Simulation summary

Al8P5As2Sb (R3m, no. 160) by PET-OMat-S (machine-learned potential) => lowest zone-centre optic mode frequency (negative when imaginary) 38.88 cm-1
sodium lithium sulfide (Na5LiS6) (Amm2, no. 38), under an applied pressure of 0.5 GPa by DFT-PBE => lowest zone-centre optic mode frequency (negative when imaginary) -64.55 cm-1
LaAlH6 (R-3m), +1% biaxial strain in the (0001) plane by DFT-PBEsol => lowest zone-centre optic mode frequency (negative when imaginary) -198.6 cm-1
HgMg3S2Se2 (Cm, no. 8) by PET-OMat-S (machine-learned potential) => lowest zone-centre optic mode frequency (negative when imaginary) 31.20 cm-1
Zr-Cd compound ZrCd2 (I4/mmm, no. 139) by PET-OMAD-S (machine-learned potential) => lowest zone-centre optic mode frequency (negative when imaginary) 97.21 cm-1
Hf2N2O (I4/mmm, no. 139) by DFT-PBEsol => lowest zone-centre optic mode frequency (negative when imaginary) 170.7 cm-1, mean electronic dielectric constant ε_∞ 5.413, orientationally averaged refractive index in the long-wavelength limit 2.326, n_e − n_o -0.437
lithium hexafluorobismuthate (LiBiF6) (R-3, no. 148) by DFT-PBEsol => lowest zone-centre optic mode frequency (negative when imaginary) 97.92 cm-1, mean electronic dielectric constant ε_∞ 2.457, orientationally averaged refractive index in the long-wavelength limit 1.567, n_e − n_o 0.006
In4AsSb3 (Amm2, no. 38) by PET-OMAD-S (machine-learned potential) => lowest zone-centre optic mode frequency (negative when imaginary) 34.97 cm-1
ω-titanium, under an applied pressure of 2 GPa by DFT-PBE => lowest zone-centre optic mode frequency (negative when imaginary) 137.9 cm-1
wurtzite SiGe, biaxial ε_∥ = +0.8%, (10-10) plane by GFN1-xTB (tight binding) => lowest zone-centre optic mode frequency (negative when imaginary) 64.39 cm-1
niobium vanadium carbide (NbV3C4) (Pm-3m, no. 221) by PET-OMat-S (machine-learned potential) => lowest zone-centre optic mode frequency (negative when imaginary) 200.1 cm-1
indium gallium arsenide (InGa2As3) (Imm2, no. 44), biaxial ε_∥ = +0.5%, (010) plane by GFN1-xTB (tight binding) => lowest zone-centre optic mode frequency (negative when imaginary) 38.73 cm-1